Compound; Symmetry; System; Theory; Result
monoclinic InGaS2; P2_1/m; +2.4% biaxial strain in the (010) plane, other dimensions held; DFT-HSE06; "calculated smallest direct gap 2.024 eV; strain energy per atom 3.000 meV per atom; avg. in-plane stress (+ = tension) 0.621 GPa"
tetragonal AgPbSeF; P4/nmm; -0.5% biaxial strain in the (001) plane; DFT-HSE06; calculated smallest direct gap 2.417 eV